## bare RuAl(110) surface, ordered monolayer of the sulfonic acid C6H6O3S (R-SO3H → RSO3* + ½ H2, R = phenyl), molecular coverage 3.99 nm⁻², 2 per periodic cell
BEEF-vdW on rev-vdW-DF2 geometries results
remark: not checked against measurements; r2SCAN+rVV10's magnetism here may be an artefact
SAM formation energy per molecule vs the unfunctionalized surface and gas-phase precursor (negative if exothermic): -1.59 eV
bare-substrate work function: 4.91 eV

## bare RuO2(110) surface, ordered monolayer of the carboxylic acid C19H38O2 (R-COOH → RCOO* + H*, R = octadecyl, H* on a surface anion), molecular coverage 5.1 nm⁻², 2 per periodic cell
r²SCAN+rVV10 on rev-vdW-DF2 geometries results
remark: not checked against measurements; r2SCAN+rVV10's magnetism here may be an artefact; not every molecule is bonded to the surface; protons moved, so the layer isn't quite the equation's product; without spin, though the layer may be magnetic
SAM formation energy per molecule vs the unfunctionalized surface and gas-phase precursor (negative if exothermic): -3.35 eV

## bare Ni(111), ordered monolayer of the thiol C12H26S (R-SH → RS* + ½ H2, R = dodecyl), 4.81 molecules per nm², 1 per cell
rev-vdW-DF2 results
remark: not checked against measurements
SAM formation energy per molecule vs the unfunctionalized surface and gas-phase precursor (negative if exothermic): -2.59 eV
areal reaction energy ΔE/A (uncoated surface and gas as reference, ΔE < 0 favorable): -12.4 eV/nm²
bare-substrate work function: 5.38 eV

## unmodified palladium (111), ordered monolayer of the carboxylic acid C11H5F17O2 (R-COOH → RCOO* + ½ H2, R = 1H,1H,2H,2H-perfluorodecyl), molecular coverage 2.54 nm⁻², 1 per periodic cell
rev-vdW-DF2 results
remark: not checked against measurements; r2SCAN+rVV10's magnetism here may be an artefact; without spin, though the layer may be magnetic
SAM formation energy per molecule vs the unfunctionalized surface and gas-phase precursor (negative if exothermic): -0.89 eV
areal reaction energy ΔE/A (uncoated surface and gas as reference, ΔE < 0 favorable): -2.3 eV/nm²

## bare hexagonal La2O3(0001), ordered monolayer of the carboxylic acid C11H5F17O2 (R-COOH → RCOO* + H*, R = 1H,1H,2H,2H-perfluorodecyl, H* on a surface anion), molecular coverage 2.49 nm⁻², 1 per periodic cell
BEEF-vdW on rev-vdW-DF2 geometries results
remark: not checked against measurements; includes a rearrangement of the surface
SAM formation energy per molecule vs the unfunctionalized surface and gas-phase precursor (negative if exothermic): -2.49 eV

## OH-terminated 4H-SiC(0001), one OH per outermost Si atom, ordered monolayer of the aminosilane C8H21NSi (O-H* + R-SiMe2(NMe2) → O-SiMe2R* + HNMe2, R = butyl), molecular coverage 3.05 nm⁻², 1 per periodic cell
BEEF-vdW on rev-vdW-DF2 geometries results
remark: not checked against measurements; on the hexagonally stacked one of this polytype's two terraces; the reference surface relaxed to a lower form
SAM formation energy per molecule vs the unfunctionalized surface and gas-phase precursor (negative if exothermic): -0.09 eV

## bare TiN(100) surface, ordered monolayer of the alcohol C18H38O (R-OH → RO* + ½ H2, R = octadecyl), molecular coverage 4.48 nm⁻², 2 per periodic cell
BEEF-vdW on rev-vdW-DF2 geometries results
remark: not checked against measurements
SAM formation energy per molecule vs the unfunctionalized surface and gas-phase precursor (negative if exothermic): -2.41 eV
bare-substrate work function: 3.14 eV

## unmodified gold (111), ordered monolayer of the amine C10H6F17N (R-NH2 → RNH2*, R = 1H,1H,2H,2H-perfluorodecyl), molecular coverage 3.43 nm⁻², 1 per periodic cell
optB88-vdW on rev-vdW-DF2 geometries results
remark: not checked against measurements; without the herringbone reconstruction
SAM formation energy per molecule vs the unfunctionalized surface and gas-phase precursor (negative if exothermic): -1.82 eV